| Crystal | Space group | System | Theory | Remark | Result |
|---|---|---|---|---|---|
| MgZn5O6 | P-4m2 | -0.75% uniaxial strain parallel to [100] | rigid-ion Morse (force field) | - | E(ε) − E(0) 0.203 meV per atom; applied uniaxial stress (σ > 0 for tension) -0.757 GPa |
| In4AsPSb2 | Pm | +2% uniaxial strain along [100], other dimensions held | DFT-PBE | - | E(ε) − E(0) 2.486 meV per atom; applied uniaxial stress (σ > 0 for tension) 1.243 GPa |
| Ca5Ga2As6 | Pbam | +2.4% biaxial strain in the (100) plane, other dimensions held | PET-OMAD-S (machine-learned potential) | - | E(ε) − E(0) 10.32 meV per atom; average in-plane stress (tensile positive) 2.826 GPa |
| MgPbO2 | - | freestanding sheet, biaxial strain ε∥ = +1.5% | PBE+D3 | - | E(ε) − E(0) 4.767 meV per atom; mean in-plane stress (σxx + σyy)/2 (negative in compression) 1.201 N/m |
| SrCu2As2 | P-3m1 | +2.4% biaxial strain parallel to (0001) | CHGNet 0.3.0 (machine-learned potential) | - | E(ε) − E(0) 3.035 meV per atom; average in-plane stress (tensile positive) 1.008 GPa |
| Rh2O3 | R-3c | +1.5% biaxial (10-10) strain at constant perpendicular cell length | MACE-MPA-0+D3(BJ) (machine-learned potential) | - | E(ε) − E(0) 7.128 meV per atom; average in-plane stress (tensile positive) 6.803 GPa |
| MgZnSnSe4 | I-4 | strained +1.5% in shear between [001] and [100] | PET-MAD-S 1.6 (machine-learned potential) | - | E(ε) − E(0) 0.537 meV per atom; shear stress σs 0.417 GPa |
| SnSiGe2 | R3m | +2.4% uniaxial strain parallel to [0001] | GFN1-xTB (tight binding) | - | E(ε) − E(0) 4.483 meV per atom; applied uniaxial stress (σ > 0 for tension) 2.220 GPa |
| SnPbSi6 | R3m | -1.5% biaxial strain parallel to (0001) | GFN1-xTB (tight binding) | - | E(ε) − E(0) 4.349 meV per atom; average in-plane stress (tensile positive) -1.912 GPa |
| MgCdZn2S4 | P3m1 | uniaxially strained by +3% along [0001], zero transverse strain | DFT-PBEsol | - | E(ε) − E(0) 7.023 meV per atom; applied uniaxial stress (σ > 0 for tension) 3.469 GPa |
| CoV2RuO6 | R3 | +2% biaxial strain parallel to (0001) | MACE-MPA-0 (machine-learned potential) | - | E(ε) − E(0) 4.927 meV per atom; average in-plane stress (tensile positive) 3.588 GPa |
| Li3SbO4 | I4/mmm | +2.4% biaxial strain parallel to (001) | DFT-PBEsol | - | E(ε) − E(0) 9.434 meV per atom; average in-plane stress (tensile positive) 6.888 GPa |
| LiFePO4 | R-3 | +4.5% biaxial strain in the (0001) plane | PET-OMat-S (machine-learned potential) | not the ground state | E(ε) − E(0) 25.31 meV per atom; average in-plane stress (tensile positive) 7.182 GPa |
| famatinite Ga3AlAs4 | - | +2% uniaxial strain parallel to [100] | MACE-MPA-0 (machine-learned potential) | - | E(ε) − E(0) 1.559 meV per atom; applied uniaxial stress (σ > 0 for tension) 1.048 GPa |
| HfZrTi2O8 | Imm2 | +0.8% biaxial strain in the (001) plane | MACE-MPA-0 (machine-learned potential) | - | E(ε) − E(0) 1.456 meV per atom; average in-plane stress (tensile positive) 2.426 GPa |
| Ru3IrO8 | C2/m | -0.75% biaxial strain parallel to (001) | GFN1-xTB (tight binding) | - | E(ε) − E(0) 0.943 meV per atom; average in-plane stress (tensile positive) -1.813 GPa |
| WO3 | Pm-3m | +2.4% biaxial strain in the (001) plane, other dimensions held | DFT-r2SCAN | - | E(ε) − E(0) 31.69 meV per atom; average in-plane stress (tensile positive) 14.80 GPa |
| Hf4CN2 | Cmme | +1.6% biaxial strain in the (001) plane, other dimensions held | SevenNet-0 (machine-learned potential) | - | E(ε) − E(0) 9.775 meV per atom; average in-plane stress (tensile positive) 6.824 GPa |
| Ti8Si5Ge3 | C2/m | -2% biaxial strain parallel to (100) | MACE-MPA-0 (machine-learned potential) | doubtful | E(ε) − E(0) 3.749 meV per atom; average in-plane stress (tensile positive) -2.249 GPa |
| Ge3Si | Pmn21 | uniaxially strained by +1.5% along [001], zero transverse strain | DFT (LDA) | - | E(ε) − E(0) 2.439 meV per atom; applied uniaxial stress (σ > 0 for tension) 2.393 GPa |
| Hf3Zr2N5 | R-3m | -1.5% biaxial strain parallel to (0001) | MACE-MPA-0 (machine-learned potential) | - | E(ε) − E(0) 7.186 meV per atom; average in-plane stress (tensile positive) -6.575 GPa |
| L12 Pt3Al | - | +1.5% uniaxial strain parallel to [110] | PET-OMat-S (machine-learned potential) | - | E(ε) − E(0) 2.093 meV per atom; applied uniaxial stress (σ > 0 for tension) 2.818 GPa |
| InGaSb2 | P3m1 | +1% uniaxial strain parallel to [1-100] | DFT-PBE | - | E(ε) − E(0) 0.593 meV per atom; applied uniaxial stress (σ > 0 for tension) 0.605 GPa |
| Ga3PAs2 | Cc | +2.25% biaxial (010) strain at constant perpendicular cell length | GFN1-xTB (tight binding) | - | E(ε) − E(0) 10.13 meV per atom; average in-plane stress (tensile positive) 2.923 GPa |
| Cd3MgSn2O8 | Pm | -1% biaxial strain in the (100) plane | SevenNet-l3i5 (machine-learned potential) | - | E(ε) − E(0) 1.727 meV per atom; average in-plane stress (tensile positive) -2.194 GPa |
| AlTaO4 | Pbcn | +0.5% biaxial strain parallel to (010) | DFT-PBEsol | - | E(ε) − E(0) 0.592 meV per atom; average in-plane stress (tensile positive) 2.220 GPa |
| hexagonal Li3P | P63/mmc | +1% biaxial strain in the (11-20) plane | DFT-r2SCAN | - | E(ε) − E(0) 0.889 meV per atom; average in-plane stress (tensile positive) 0.988 GPa |
| Mo2SSe3 | - | freestanding sheet, +4% uniaxial strain along the shortest lattice vector | SevenNet-0 (machine-learned potential) | - | E(ε) − E(0) 10.07 meV per atom; uniaxial stress as force per unit width (positive for tension) 2.568 N/m |
| SnSi3 | P3m1 | +1.6% uniaxial strain along [11-20] | PET-OMAD-S (machine-learned potential) | - | E(ε) − E(0) 1.653 meV per atom; applied uniaxial stress (σ > 0 for tension) 1.438 GPa |
| Ga3P2As | Imm2 | -1.2% uniaxial strain parallel to [001] | GFN1-xTB (tight binding) | - | E(ε) − E(0) 0.688 meV per atom; applied uniaxial stress (σ > 0 for tension) -0.798 GPa |
| TaNbN2 | P-6m2 | +3.6% shear strain between [1-100] and [0001] | PET-OMAD-S (machine-learned potential) | - | E(ε) − E(0) 8.107 meV per atom; shear stress σs 6.949 GPa |
| Ti5NbN6 | P-3m1 | +0.75% uniaxial strain parallel to [1-100] | GFN1-xTB (tight binding) | - | E(ε) − E(0) 0.611 meV per atom; applied uniaxial stress (σ > 0 for tension) 2.336 GPa |